Calculated properties

WSSe, sheet, +1% biaxial strain in its plane
functional: MACE-MPA-0+D3(BJ) (machine-learned potential)
total energy per atom referenced to zero strain: 2.768 meV/atom
mean in-plane stress (σxx + σyy)/2 (negative in compression): 1.462 N/m